compound, symmetry, theory, result
ScNi₃Zn₂, "P6/mmm, no. 191", DFT-r2SCAN, plasma frequency 4.41 eV; rms Fermi velocity 4.20 ×10⁵ m/s; resistivity times mean free path 11.6 ×10⁻¹⁶ Ω m²; lowest plasma frequency 3.22 eV; highest plasma frequency 6.13 eV; resistivity times mean free path along best axis 6.99 ×10⁻¹⁶ Ω m²
Ba2SrTaO6, P21/c, DFT-r2SCAN, energy of formation -2.99 eV/atom